Within r2SCAN+D3(BJ), PdPt2Te4Se2 (Cm) is found to have a theoretical density of 9.269 g/cm³, a mean nearest-neighbour (NN) spacing of 2.622 Å, an a-axis length of 6.839 Å, a length of lattice vector b of 11.86 Å, a cell length c of 5.147 Å and a conventional unit cell angle β of 90.08 °. Within DFT (r2SCAN), PtIBrCl (C2) is found to have a theoretical density of 6.082 g/cm³, a mean nearest-neighbour (NN) spacing of 2.449 Å, an a-axis length of 6.565 Å, a length of lattice vector b of 11.60 Å, a cell length c of 12.85 Å and a conventional unit cell angle β of 102.4 °. Na2Ba2SeSF2 (Imma) was studied in hybrid DFT (HSE06), where its theoretical density equals 4.148 g/cm³, its mean nearest-neighbour (NN) spacing equals 2.725 Å, its a-axis length equals 6.183 Å, its length of lattice vector b equals 6.183 Å, its cell length c equals 19.67 Å and its average distance from Se to its 4 nearest neighbors equals 2.864 Å. PtCo2NiGe4 (Pm) was studied in DFT (r2SCAN), where its theoretical density equals 9.914 g/cm³, its mean nearest-neighbour (NN) spacing equals 2.365 Å, its a-axis length equals 5.295 Å, its length of lattice vector b equals 3.476 Å, its cell length c equals 6.027 Å and its conventional unit cell angle β equals 90.18 °. Within DFT (PBEsol), Co10MoCrW2Ti2 (Imm2) is found to have a theoretical density of 10.71 g/cm³, a mean nearest-neighbour (NN) spacing of 2.458 Å, an a-axis length of 5.124 Å, a length of lattice vector b of 8.249 Å, a cell length c of 8.806 Å and an average distance from Mo to its 12 nearest neighbors of 2.571 Å. Ga6La3Si5Ge (R3) was studied in DFT (r2SCAN), where its theoretical density equals 5.276 g/cm³, its mean nearest-neighbour (NN) spacing equals 2.633 Å, its a-axis length equals 7.484 Å, its cell length c equals 20.40 Å, its average distance from Ge to its 4 nearest neighbors equals 2.574 Å and its average distance from Si to its 4 nearest neighbors equals 2.522 Å. RbK2V3Cl18 (Imm2) was studied in DFT (PBEsol), where its theoretical density equals 2.364 g/cm³, its mean nearest-neighbour (NN) spacing equals 2.394 Å, its a-axis length equals 6.850 Å, its length of lattice vector b equals 20.45 Å, its cell length c equals 9.573 Å and its average distance from K to its 12 nearest neighbors equals 3.390 Å. Within DFT (PBEsol), Co8SiGe3 (Pm) is found to have a theoretical density of 9.129 g/cm³, a mean nearest-neighbour (NN) spacing of 2.324 Å, an a-axis length of 4.919 Å, a length of lattice vector b of 3.740 Å, a cell length c of 7.095 Å and a conventional unit cell angle β of 90.11 °. intermetallic NiPd3Pt4Bi8 (P-3m1) was studied in DFT (r2SCAN), where its theoretical density equals 13.06 g/cm³, its mean nearest-neighbour (NN) spacing equals 2.798 Å, its a-axis length equals 8.642 Å, its cell length c equals 5.565 Å, its average distance from Ni to its 8 nearest neighbors equals 2.801 Å and its average distance from Pd to its 8 nearest neighbors equals 2.851 Å. Within hybrid DFT (HSE06), the potassium sodium gallium hydride KNa2GaH6 (Fm-3m) is found to have a theoretical density of 1.848 g/cm³, a mean nearest-neighbour (NN) spacing of 2.070 Å, an a-axis length of 8.331 Å, an average distance from K to its 6 nearest neighbors of 2.398 Å and an average distance from Na to its 6 nearest neighbors of 2.962 Å. wolframite-type scandium tantalate was studied in hybrid DFT (HSE06), where its theoretical density equals 6.876 g/cm³, its mean nearest-neighbour (NN) spacing equals 1.953 Å, its a-axis length equals 4.808 Å, its length of lattice vector b equals 5.694 Å, its cell length c equals 5.116 Å and its conventional unit cell angle β equals 91.48 °. Cd4TeS2Se (Cm) was studied in hybrid DFT (HSE06), where its theoretical density equals 5.213 g/cm³, its mean nearest-neighbour (NN) spacing equals 2.607 Å, its a-axis length equals 15.99 Å, its length of lattice vector b equals 4.336 Å, its cell length c equals 7.496 Å and its conventional unit cell angle β equals 118.0 °. intermetallic Au6MgCu7 (Amm2) was studied in DFT (r2SCAN), where its theoretical density equals 13.51 g/cm³, its mean nearest-neighbour (NN) spacing equals 2.589 Å, its a-axis length equals 4.400 Å, its length of lattice vector b equals 4.401 Å, its cell length c equals 20.96 Å and its average distance from Mg to its 10 nearest neighbors equals 2.705 Å. Within DFT (r2SCAN), intermetallic ZrAgInSn (Pmmm) is found to have a theoretical density of 8.565 g/cm³, a mean nearest-neighbour (NN) spacing of 3.035 Å, an average distance from In to its 12 nearest neighbors of 3.099 Å and an average distance from Sn to its 12 nearest neighbors of 3.099 Å. SnZnSiO5 (C2/c) was studied in DFT (r2SCAN), where its theoretical density equals 4.880 g/cm³, its mean nearest-neighbour (NN) spacing equals 1.738 Å, its a-axis length equals 7.504 Å, its length of lattice vector b equals 8.198 Å, its cell length c equals 7.387 Å and its conventional unit cell angle β equals 118.9 °. Within DFT (r2SCAN), intermetallic Ti2Al3Pt3 (Pmmn) is found to have a theoretical density of 10.37 g/cm³, a mean nearest-neighbour (NN) spacing of 2.641 Å, an a-axis length of 3.912 Å, a length of lattice vector b of 8.012 Å, a cell length c of 7.787 Å and an average distance from Ti to its 12 nearest neighbors of 2.788 Å.